When the gas-phase dissociative ionization e⁻ + SnF2(OH)2 → SnF(OH)2 + F⁺ + 2 e⁻ is calculated with CCSD(T)//ωB97X-D3(BJ) (remark: not checked against measurements), the reaction threshold energy from thermochemistry at 0 K is 22.17 eV. When the gas-phase dissociative electron attachment e⁻ + MoCp2F → MoCp2⁻ + F is calculated with PBE0-D3(BJ)//ωB97X-D3(BJ) (remark: not checked against measurements), the reaction threshold energy from thermochemistry at 0 K is 3.86 eV. We ran CCSD(T)//ωB97X-D3(BJ) on the electron-impact fragmentation of Ru(CO)3(N2) gas into the anion Ru(CO)3⁻ and the cation N2⁺ (remark: not checked against measurements; some of this molecule's thresholds have a large triples correction) and found that its reaction threshold energy from thermochemistry at 0 K is 14.63 eV. When e + Ru(OAc) → Ru+ + OAc- + e (ion-pair production, gas phase) is calculated with r2SCAN-D4//ωB97X-D3(BJ) (remark: not checked against measurements; an atom's spin-orbit lowering may be too small), the reaction threshold energy from thermochemistry at 0 K is 7.98 eV. We ran CCSD(T)//ωB97X-D3(BJ) on the gas-phase dissociative ionization e⁻ + SnMe(NH2)3 → SnMe(NH2)2 + NH2⁺ + 2 e⁻ (remark: not checked against measurements) and found that its reaction threshold energy from thermochemistry at 0 K is 14.37 eV. When the gas-phase dissociative ionization e⁻ + AlCpCl2 → AlCl2⁺ + Cp + 2 e⁻ is calculated with r2SCAN-D4//ωB97X-D3(BJ) (remark: not checked against measurements), the reaction threshold energy from thermochemistry at 0 K is 11.20 eV. We ran r2SCAN-D4//ωB97X-D3(BJ) on the gas-phase ion-pair formation e⁻ + GaMe(NMe2)2 → GaMe(NMe2)⁺ + NMe2⁻ + e⁻ (remark: not checked against measurements) and found that its reaction threshold energy from thermochemistry at 0 K is 8.71 eV. We ran ωB97M-V//ωB97X-D3(BJ) on the gas-phase dissociative ionization e⁻ + MoO(OH)2 → Mo(OH)2 + O⁺ + 2 e⁻ (remark: not checked against measurements; a ground state's spin is unsure) and found that its reaction threshold energy from thermochemistry at 0 K is 20.42 eV. When the gas-phase dissociative ionization e⁻ + Rh(dmae) → Rh⁺ + dmae + 2 e⁻ (dmae: 2-dimethylaminoethoxo) is calculated with B2GP-PLYP-D3(BJ)//ωB97X-D3(BJ) (remark: not checked against measurements; a ground state's spin is unsure; an atom's spin-orbit lowering may be too small), the reaction threshold energy from thermochemistry at 0 K is 10.75 eV. We ran B2GP-PLYP-D3(BJ)//ωB97X-D3(BJ) on the gas-phase ion-pair formation e⁻ + ZnCl(NiPr2) → Zn(NiPr2)⁺ + Cl⁻ + e⁻ (remark: not checked against measurements; a ground state's spin is unsure) and found that its reaction threshold energy from thermochemistry at 0 K is 8.06 eV. When the electron-impact fragmentation of PtBr2(CO)2 gas into the anion PtBr2(CO)⁻ and the cation CO⁺ is calculated with r2SCAN-D4//ωB97X-D3(BJ) (remark: not checked against measurements), the reaction threshold energy from thermochemistry at 0 K is 12.54 eV. When the gas-phase dissociative ionization e⁻ + Sn(NEtMe)2 → Sn(NEtMe) + NEtMe⁺ (rearranged) + 2 e⁻ is calculated with r2SCAN-D4//ωB97X-D3(BJ) (remark: not checked against measurements), the reaction threshold energy from thermochemistry at 0 K is 7.72 eV. When the gas-phase dissociative ionization e⁻ + YMe → Y + CH3⁺ + 2 e⁻ is calculated with ωB97M-V//ωB97X-D3(BJ) (remark: not checked against measurements; an atom's spin-orbit lowering may be too small), the reaction threshold energy from thermochemistry at 0 K is 12.57 eV. We ran B2GP-PLYP-D3(BJ)//ωB97X-D3(BJ) on dissociative electron attachment to gas-phase C2F3 yielding F⁻ and CF2C (parent molecule: trifluorovinyl radical) (remark: not checked against measurements) and found that its reaction threshold energy from thermochemistry at 0 K is 1.14 eV. We ran B2GP-PLYP-D3(BJ)//ωB97X-D3(BJ) on the gas-phase ion-pair formation e⁻ + Hf(OMe)4(NHMe2) → Hf(OMe)4⁻ + HNMe2⁺ + e⁻ (remark: not checked against measurements) and found that its reaction threshold energy from thermochemistry at 0 K is 9.81 eV. We ran PBE0-D3(BJ)//ωB97X-D3(BJ) on the gas-phase dissociative electron attachment e⁻ + HfCp(NH2)2 → HfCp(NH2)⁻ + NH2 (remark: not checked against measurements) and found that its reaction threshold energy from thermochemistry at 0 K is 4.09 eV. We ran PBE0-D3(BJ)//ωB97X-D3(BJ) on the gas-phase dissociative electron attachment e⁻ + MoCp(OMe) → MoCp⁻ + OCH3 (remark: not checked against measurements) and found that its reaction threshold energy from thermochemistry at 0 K is 3.76 eV. We ran r2SCAN-D4//ωB97X-D3(BJ) on the gas-phase dissociative ionization e⁻ + OPh → Ph + O⁺ + 2 e⁻ (parent molecule: phenoxyl radical) (remark: not checked against measurements) and found that its reaction threshold energy from thermochemistry at 0 K is 19.16 eV. When the gas-phase dissociative ionization e⁻ + GeMe3I → GeMe3 + I⁺ + 2 e⁻ is calculated with CCSD(T)//ωB97X-D3(BJ) (remark: not checked against measurements), the reaction threshold energy from thermochemistry at 0 K is 13.42 eV. When dissociative electron attachment to gas-phase HfF3 yielding F⁻ and HfF2 is calculated with r2SCAN-D4//ωB97X-D3(BJ) (remark: not checked against measurements; the spin-orbit correction may lower a closed shell slightly too much), the reaction threshold energy from thermochemistry at 0 K is 3.67 eV. We ran CCSD(T)//ωB97X-D3(BJ) on dissociative electron attachment to gas-phase MnF2 yielding F⁻ and MnF (remark: not checked against measurements) and found that its reaction threshold energy from thermochemistry at 0 K is 2.25 eV. When H atom elimination from SnH2Cl upon gas-phase electron capture to leave the SnHCl⁻ anion is calculated with B2GP-PLYP-D3(BJ)//ωB97X-D3(BJ) (remark: not checked against measurements), the reaction threshold energy from thermochemistry at 0 K is 0.09 eV. We ran r2SCAN-D4//ωB97X-D3(BJ) on the gas-phase ion-pair formation e⁻ + LaOF → LaF⁺ + O⁻ + e⁻ (remark: not checked against measurements) and found that its reaction threshold energy from thermochemistry at 0 K is 11.44 eV. We ran PBE0-D3(BJ)//ωB97X-D3(BJ) on the gas-phase dissociative electron attachment e⁻ + Se(SiMe3) → Se⁻ + SiMe3 (remark: not checked against measurements) and found that its reaction threshold energy from thermochemistry at 0 K is 1.45 eV.